crystal  space group  system  method  remark  result
BaPr2Lu2O7  Cmc21  -  HSE06  4f levels left out  calculated min. direct gap 5.54 eV
C14 Laves phase MgZn2  -  (10-12) slab  r²SCAN  -  E_vac − EF 3.76 eV